Computed values

Task: estimate the optB86b-vdW result for a 5-layer stack of InSe in AbbA CaaC AbbA CaaC AbbA stacking (site order: bottom to top, uppercase = anion) (remark: not checked against measurements).
Answer: perpendicular separation of neighbouring atomic planes across the gap between layers 1 and 2 from the bottom 3.011 angstrom, perpendicular separation of neighbouring atomic planes across the gap between layers 2 and 3 from the bottom 3.008 angstrom, perpendicular separation of neighbouring atomic planes across the gap between layers 3 and 4 from the bottom 3.008 angstrom and perpendicular separation of neighbouring atomic planes across the gap between layers 4 and 5 from the bottom 3.011 angstrom

Task: estimate the LDA result for a 5-layer stack of BN in Ab Bc Ab Ba Ab stacking (site order: bottom to top, uppercase = anion) (remark: not checked against measurements).
Answer: perpendicular separation of neighbouring atomic planes across the gap between layers 1 and 2 from the bottom 3.226 angstrom, perpendicular separation of neighbouring atomic planes across the gap between layers 2 and 3 from the bottom 3.227 angstrom, perpendicular separation of neighbouring atomic planes across the gap between layers 3 and 4 from the bottom 3.247 angstrom and perpendicular separation of neighbouring atomic planes across the gap between layers 4 and 5 from the bottom 3.247 angstrom

Q: What does optB86b-vdW give for 3-layer WS2 with AbA CaC AbA stacking (site order: bottom to top, uppercase = anion) (remark: not checked against measurements)?
A: The perpendicular separation of neighbouring atomic planes across the gap between layers 1 and 2 from the bottom is 3.070 angstrom and the perpendicular separation of neighbouring atomic planes across the gap between layers 2 and 3 from the bottom is 3.070 angstrom.

Q: What does optB86b-vdW give for a MoSe2-WSe2-MoSe2 sandwich structure with AbA-CaC-AbA stacking order (sites labeled bottom to top, uppercase for anions and lowercase for cations, strained to the same lattice parameter) (remark: not checked against measurements)?
A: The perpendicular separation of neighbouring atomic planes across the gap between layers 1 and 2 from the bottom is 3.180 angstrom and the perpendicular separation of neighbouring atomic planes across the gap between layers 2 and 3 from the bottom is 3.180 angstrom.

Q: What does r2SCAN+rVV10 give for a 3-layer stack of MoSe2 in AbA CaC AbA stacking (sites lettered from the bottom, anions in capitals)?
A: The perpendicular separation of neighbouring atomic planes across the gap between layers 1 and 2 from the bottom is 3.248 angstrom and the perpendicular separation of neighbouring atomic planes across the gap between layers 2 and 3 from the bottom is 3.248 angstrom.

Task: estimate the r2SCAN+rVV10 result for a WS2-MoS2-WS2 sandwich structure with AbA-CaC-AbA stacking order (sites labeled bottom to top, uppercase for anions and lowercase for cations, strained to the same lattice parameter) (remark: not checked against measurements).
Answer: perpendicular separation of neighbouring atomic planes across the gap between layers 1 and 2 from the bottom 3.121 angstrom and perpendicular separation of neighbouring atomic planes across the gap between layers 2 and 3 from the bottom 3.121 angstrom

Q: What does optB86b-vdW give for a 3-layer stack of GaSe in AbbA BccB AbbA stacking (site order: bottom to top, uppercase = anion) (remark: not checked against measurements)?
A: The perpendicular separation of neighbouring atomic planes across the gap between layers 1 and 2 from the bottom is 3.218 angstrom and the perpendicular separation of neighbouring atomic planes across the gap between layers 2 and 3 from the bottom is 3.218 angstrom.

Q: What does r2SCAN+rVV10 give for 5-layer WSe2 with AbA BcB AbA BaB AbA stacking (site order: bottom to top, uppercase = anion)?
A: The perpendicular separation of neighbouring atomic planes across the gap between layers 1 and 2 from the bottom is 3.279 angstrom, the perpendicular separation of neighbouring atomic planes across the gap between layers 2 and 3 from the bottom is 3.273 angstrom, the perpendicular separation of neighbouring atomic planes across the gap between layers 3 and 4 from the bottom is 3.260 angstrom and the perpendicular separation of neighbouring atomic planes across the gap between layers 4 and 5 from the bottom is 3.267 angstrom.